* chalcopyrite GaInP2 (101) in No. 122, a half layer of P termination above In, from the bulk band edges: DFT-HSE06 E_vac − E_VBM 5.26 eV
* Cu2ZnGeTeS3 in Cm, (20-1) surface, ending in Cu2TeS over Zn, from the bulk band edges: DFT-HSE06 E_vac − E_VBM 5.67 eV